Computed values

compound  space group  system  method  remark  magnetic moment [μB/atom]
YMnGe  -  (001)-oriented film, ≈14-Å-thick layer with the outermost Y substituted by La, indices in the ordered crystal's lattice basis  GGA-PBEsol  -  0.66
VMn3Te8  R-3m  2D form, 1 layer thick  r2SCAN meta-GGA  -  0.89
SmS2  P21/c  -  HSE06 hybrid DFT  -  1.67
HfVS2Se2  Cm  -  optPBE-vdW  -  0.18
Fe4Pt4Ni  I4/mmm  (100) surface, 16.1 Å film  HISS  -  1.72
MnNi2Ga3  P4/mmm  -  N12  -  0.37
Ba2TiMnSe6  P-3m1  (10-10) surface, 6.0 Å film  r2SCAN meta-GGA  not the ground state  0.27
Nb2TiVO8  Cmmm  (100) surface, 9.9 Å film  r2SCAN meta-GGA  -  0.25
TiIrCo4  F-43m  -  TM  doubtful  1.04
Ta2VO6  P-31m  (11-20) surface, 10.3 Å film  TASK  -  0.33
RbMgCrF6 (11-20) surface  P312  film thickness 10.5 Å  GGA-PBEsol  -  0.33
TlNi3O6 (010) surface  C2/m  film thickness 16.9 Å  GGA-PBEsol  -  0.02
V2IrTe6 (010) surface  C2/m  film thickness 5.9 Å  HSE06 hybrid DFT  doubtful: a missing or small moment may come from starting with too little spin, or none  0.00
MnFe3Se4F4  P3m1  -  TM  -  1.08
VAlO3  P21/m  -  r2SCAN+D3(BJ)  not the ground state  0.40
LiMnF4 (110) surface  P21/c  film thickness 8.5 Å  HSE06 hybrid DFT  -  0.67